Calculated properties

When a free-standing (100) film of 6 cation layers cut from polar orthorhombic (Pca21) HfO2 (polar axis c, with 1 × (O added as a peroxide) on each face per 25 Å² cell) is calculated with r2SCAN+rVV10 (remark: not checked against measurements; rough), the triplet energy relative to the singlet is 3.9 eV.
We ran r2SCAN+rVV10 on an M-phase (P21/c) ZrO2 (010) film with 6 layers of metal ions and vacuum on both sides (added O coverage of 1 per 27 Å² on each face, bound as peroxide) (remark: not checked against measurements; rough) and found that its triplet energy relative to the singlet is 4.2 eV.
When a (10-10) slab in vacuum with 6 cation layers cleaved from bulk wurtzite GaN (space group P6_3mc) (uncapped, biaxial strain: -2%) is calculated with r2SCAN+rVV10 (remark: not checked against measurements; rough), the triplet energy relative to the singlet is 3.2 eV.